Task: estimate the DFT (LDA) result for GeH<sub>2</sub>Cl<sub>2</sub> (space group #12) (remark: doubtful: it relaxed to a cell whose proportions differ from the given one's by over 8%).
Answer: harmonic average of the effective mass of holes over crystal directions 2.088 m0

Q: What does LAK give for K<sub>2</sub>GeBr<sub>6</sub> (space group #87) (remark: doubtful)?
A: The harmonic average of the effective mass of holes over crystal directions is 1.433 m0.

Q: What does DFT (r2SCAN) give for Ca<sub>2</sub>BiTaO<sub>6</sub> (space group #38) (remark: doubtful)?
A: The harmonic average of the effective mass of holes over crystal directions is 1.536 m0.

Q: What does WC give for HgWO<sub>4</sub> (space group #88)?
A: The harmonic average of the effective mass of holes over crystal directions is 2.311 m0.

Q: What does DFT (PBEsol) give for ordered In<sub>0.625</sub>Ga<sub>0.25</sub>Sc<sub>0.125</sub>N (space group #156)?
A: The harmonic average of the effective mass of holes over crystal directions is 0.275 m0.

Q: What does DFT (PBEsol) give for YBiO<sub>2</sub>Se (space group #63) (+1.2% biaxial strain in the (100) plane)?
A: The harmonic average of the effective mass of holes over crystal directions is 0.572 m0, the strain energy E<sub>s</sub> is 2.531 meV/atom and the mean in-plane stress σ<sub>∥</sub> (positive = tensile) is 1.887 GPa.

Q: What does vdW-DF-cx give for ScTlSe<sub>2</sub>O<sub>8</sub> (space group #164) (remark: doubtful)?
A: The harmonic average of the effective mass of holes over crystal directions is 2.518 m0.

Task: estimate the DFT (r2SCAN) result for Au<sub>2</sub>HgGeS<sub>3</sub>Se (space group #8).
Answer: harmonic average of the effective mass of holes over crystal directions 0.459 m0

Q: What does DFT (LDA) give for C<sub>7</sub>H<sub>10</sub>O<sub>5</sub> (space group #4) (at 1.5 GPa) (remark: doubtful)?
A: The harmonic average of the effective mass of holes over crystal directions is 6.155 m0.

Task: estimate the r2SCAN+D3(BJ) result for HfS<sub>3</sub> (space group #11) (+3% uniaxial strain along [100], other dimensions held).
Answer: harmonic average of the effective mass of holes over crystal directions 0.810 m0, strain energy E<sub>s</sub> 5.805 meV/atom and uniaxial normal stress (compression negative) 3.027 GPa

Task: estimate the DFT (PBEsol) result for InSeS (space group #14).
Answer: harmonic average of the effective mass of holes over crystal directions 0.750 m0

Task: estimate the PBEsol+D3(BJ) result for CdBi<sub>2</sub>S<sub>4</sub> (space group #166).
Answer: harmonic average of the effective mass of holes over crystal directions 0.346 m0

Task: estimate the SOGGA result for Ba<sub>2</sub>GeS<sub>3</sub> (space group #15) (remark: doubtful).
Answer: harmonic average of the effective mass of holes over crystal directions 1.574 m0

Q: What does DFT (LDA) give for KBi<sub>2</sub>NbO<sub>6</sub> (space group #146) (remark: doubtful)?
A: The harmonic average of the effective mass of holes over crystal directions is 2.201 m0.

Task: estimate the DFT (r2SCAN) result for ordered CuSr<sub>0.5</sub>Ca<sub>0.5</sub>MgSiN<sub>3</sub> (space group #5).
Answer: harmonic average of the effective mass of holes over crystal directions 6.152 m0

Q: What does DFT (r2SCAN) give for LiAlC (space group #194)?
A: The harmonic average of the effective mass of holes over crystal directions is 0.613 m0.

Q: What does r2SCAN+D3(BJ) give for CH<sub>3</sub>GeNO (space group #62)?
A: The harmonic average of the effective mass of holes over crystal directions is 2.613 m0.

Q: What does SG4 give for Pb<sub>2</sub>Ta<sub>2</sub>O<sub>7</sub> (space group #12)?
A: The harmonic average of the effective mass of holes over crystal directions is 0.764 m0.

Task: estimate the MS0 result for Mg<sub>2</sub>GeO<sub>4</sub> (space group #139).
Answer: harmonic average of the effective mass of holes over crystal directions 1.245 m0 and median of the optical transition energies 11.37 eV

Task: estimate the DFT (r2SCAN) result for SrAl<sub>2</sub>O<sub>4</sub> (space group #4).
Answer: harmonic average of the effective mass of holes over crystal directions 4.025 m0

Task: estimate the r2SCAN+D3(BJ) result for C<sub>14</sub>H<sub>24</sub>Ge<sub>2</sub> (space group #12) (remark: doubtful).
Answer: harmonic average of the effective mass of holes over crystal directions 2.670 m0

Task: estimate the mBJ result for ordered Ga<sub>0.4</sub>Al<sub>0.6</sub>As<sub>0.2</sub>Sb<sub>0.8</sub> (space group #8).
Answer: harmonic average of the effective mass of holes over crystal directions 0.200 m0

Task: estimate the r2SCAN+SOC result for La3CuZrS7 (space group P63) (+2.4% biaxial strain in the (10-10) plane).
Answer: harmonic average of the effective mass of holes over crystal directions 1.793 m0

Task: estimate the r2SCAN+D3(BJ) result for SAsF<sub>3</sub> (space group #62).
Answer: harmonic average of the effective mass of holes over crystal directions 2.631 m0

Q: What does DFT (PBEsol) give for SrB<sub>2</sub>O<sub>4</sub> (space group #66)?
A: The harmonic average of the effective mass of holes over crystal directions is 2.196 m0, the isotropic shear modulus μ (Hill approximation) is 56.14 GPa, the modulus of elasticity (Hill average) is 142.2 GPa, the median of the optical transition energies is 13.12 eV and the Poisson's ratio (Hill) is 0.267.

Task: estimate the hybrid DFT (HSE06) result for Rb<sub>2</sub>LiAuH<sub>6</sub> (space group #139) (+1% uniaxial strain along [100], other dimensions held) (remark: doubtful).
Answer: harmonic average of the effective mass of holes over crystal directions 0.867 m0

Q: What does mBJ give for MgGa<sub>2</sub>SnN<sub>4</sub> (space group #25) (remark: doubtful)?
A: The harmonic average of the effective mass of holes over crystal directions is 1.428 m0.

Task: estimate the DFT (r2SCAN) result for LuSiO (space group #166).
Answer: harmonic average of the effective mass of holes over crystal directions 0.614 m0

Task: estimate the r2SCAN+rVV10 result for 1T-HfSe<sub>2</sub> (space group #164) (+1.5% uniaxial strain along [1-100]).
Answer: harmonic average of the effective mass of holes over crystal directions 0.548 m0, strain energy E<sub>s</sub> 2.021 meV/atom and uniaxial normal stress (compression negative) 1.762 GPa

Q: What does DFT (r2SCAN) give for ordered Mg<sub>0.125</sub>Zn<sub>0.875</sub>Te (space group #121)?
A: The harmonic average of the effective mass of holes over crystal directions is 0.251 m0.

Task: estimate the DFT (PBEsol) result for ordered Sr<sub>0.5</sub>Ca<sub>0.5</sub>Cu<sub>2</sub>O<sub>2</sub> (space group #119).
Answer: harmonic average of the effective mass of holes over crystal directions 0.595 m0

Q: What does rev-vdW-DF2 give for SiSSe (space group #14) (+1% uniaxial strain along [001]) (remark: doubtful)?
A: The harmonic average of the effective mass of holes over crystal directions is 1.690 m0.